First-principles data

At the r2SCAN-D4//ωB97X-D3(BJ) level, the gas-phase dissociative electron attachment e⁻ + Cu(nacnac)(NCMe) → Cu(NCMe)⁻ (as loosely held pieces) + nacnac (NCMe: acetonitrile, nacnac: N,N'-dimethyl-2,4-pentanediiminato) (remark: not checked against measurements) shows a thermochemical threshold energy at 0 K of 3.27 eV.
According to B2GP-PLYP-D3(BJ)//ωB97X-D3(BJ), the gas-phase dissociative electron attachment e⁻ + Zr(SiMe3)(OMe)3 → Zr(OMe)3 + SiMe3⁻ (remark: not checked against measurements) has a thermochemical threshold energy at 0 K of 1.83 eV.
According to B2GP-PLYP-D3(BJ)//ωB97X-D3(BJ), the gas-phase dissociative ionization e⁻ + Ti(NH2)2(NMe2) → Ti(NH2)2 + NMe2⁺ (rearranged) + 2 e⁻ (remark: not checked against measurements) has a thermochemical threshold energy at 0 K of 9.40 eV.
According to ωB97M-V//ωB97X-D3(BJ), the gas-phase dissociative ionization e⁻ + ZrPh(OMe)3 → ZrPh(OMe)2 + OCH3⁺ (rearranged) + 2 e⁻ (remark: not checked against measurements) has a thermochemical threshold energy at 0 K of 12.21 eV.